With DFT (r2SCAN), we obtain for an O atom (bonded to 3 Ga and 1 Zn; to 1 In, 2 Ga and 1 Zn without the defect; 3.84 Å from the defect) at an O vacancy (charge +2; the missing O was bonded to 1 Ga and 2 Zn; nearest metals Zn at 1.9 Å, Zn at 2.0 Å, Ga at 2.2 Å, Zn at 3.3 Å and Ga at 3.5 Å) in low-density a-InGaZnO4 (ρ = 5.24 g/cm³) (remark: such values missed their lab check; a learned potential made the glass) a ¹⁷O NMR quadrupolar coupling parameter C_Q of 4.58 MHz and a quadrupolar asymmetry parameter η_Q of 0.31.